Calculated properties

formula  symmetry  system  functional  remark  result
Sn2Si3C2Ge3  P1  neutral Si vacancy (site 2 of 3), 30-atom cell  DFT-PBE  -  density of states within about 0.4 eV of the Fermi level 0.239 states/eV per atom
Pb2ZrTaO6  P4/mmm  N-for-O substitution (N_O) (next to 2 Ta), 4.17% N  DFT (LDA)  -  density of states within about 0.4 eV of the Fermi level 0.327 states/eV per atom
RbCd4As3  R-3m  -  DFT-r2SCAN  -  density of states within about 0.4 eV of the Fermi level 0.037 states/eV per atom
SiC7  P-43m  -  GFN1-xTB (tight binding)  -  bulk modulus 393 GPa
ordered InSe0.5S0.5  -  As-for-Se substitution (As_Se) in a sheet, 1 in 8  DFT-PBEsol  -  net spin moment of the cell 1 μB; largest spin moment on one atom 0.213 μB
ordered Mg0.5Hg0.5Se  P3m1  neutral Se-on-Hg antisite (Se_Hg), 36-atom cell  HSE06@PBE  doubtful  calculated widest gap near the Fermi level 1.462 eV
PbCdTe2  R3m  -  GLLB-SC  -  mean electron effective mass 0.31 m_e
Ni3Al4  C2/m  (001) slab, 9.1 Å film  DFT-r2SCAN  -  work function 4.5 eV
In3AsSb2  P-3m1  (11-20) slab, 6.2 Å film  DFT-PBEsol  -  work function 4.3 eV
SnSi2Ge3  I-4m2  -  PET-OMAD-S (machine-learned potential)  without LO-TO splitting  highest zone-center phonon frequency 376 cm-1
In3GaN2As2  P-4m2  -  PBE+D3  -  density of states within about 0.4 eV of the Fermi level 0.168 states/eV per atom
BiSb3Te6  -  Ti-for-Sb substitution (Ti_Sb) (site 1 of 3) in a sheet, 1 in 6  DFT-PBEsol  -  net spin moment of the cell 1 μB; largest spin moment on one atom 0.655 μB
ordered AlTe0.5Se0.5  R3m  2D slab, 2 layers  DFT (LDA)  -  calculated smallest direct gap 1.848 eV
anti-NiAs-type niobium(III) nitride  -  neutral Nb vacancy (V_Nb), 36-atom cell  DFT-PBEsol  -  density of states within about 0.4 eV of the Fermi level 0.264 states/eV per atom
SnGeO4  Cmmm  (100) surface, 12.9 Å film  SCAN  -  calculated smallest direct gap 1.175 eV
Be4La2YScO10  P1  -  DFT-PBEsol  -  volume 11 Å³/atom
Ga4SbAs3  P-43m  neutral Ga-on-As antisite, 32-atom cell, from the pure elements  PBEsol+D3(BJ)  doubtful: it includes the strain energy of another functional's geometry  formation energy 1.7 eV
In2AlSb3  I-4m2  (100) surface, 9.1 Å film  DFT-PBEsol  -  mean distance to the nearest neighbour 2.744 Å; distance between the film's outermost nuclei 7.447 Å; shortest distance between two atoms 2.654 Å
Ta3WC2  P3m1  -  DFT-PBEsol  -  lattice constant a 3.087 Å; lattice constant c 9.659 Å
ordered Ge0.125Si0.875  R3  neutral Si vacancy (V_Si) (site 1 of 3), 32-atom cell, Ge-rich  DFT-r2SCAN  doubtful: it includes the strain energy of another functional's geometry  formation energy 2.1 eV
BiAlO3  C2/m  (100) slab, 11.8 Å film  HSE06@PBE  -  calculated band gap 3.7 eV
D022 VNi3  I4/mmm  (100) slab, 3.5 Å film  DFT-PBEsol  -  density of states within about 0.2 eV of the Fermi level 1.531 states/eV per atom
rock-salt CdS  Fm-3m  Hg substituting for Cd, 1 in 16  DFT-PBEsol  -  substitution energy 1.0 eV
Ti2VFe3  P-3m1  -  PET-OMat-S (machine-learned potential)  -  transverse speed of sound in a polycrystal 3.249 km/s; elastic Debye temperature 466.9 K